Calculated properties

* AgAl3As2Te2 [P-4m2, tetragonal], (001)-oriented surface, top layer a half layer of Ag, then Te, from the bulk band edges: HSE06 ionization energy 4.7 eV
* silver copper indium sulfide (AgCuIn2S4) [I-42m, tetragonal], (103)-oriented surface, top layer a half layer of Ag, then S, from the bulk band edges: HSE06 ionization energy 5.9 eV
* ordered BaHf0.25Ti0.75O3 [I4mm, tetragonal], (110)-oriented surface, top layer a half layer of O, then Ba2Ti2O2, from the bulk band edges: HSE06 ionization energy 6.7 eV
* strontium ruthenium oxide (SrRuO3) [Cm, monoclinic], (20-1)-oriented surface, top layer SrO, then 2 O, from the bulk band edges: HSE06 ionization energy 5.0 eV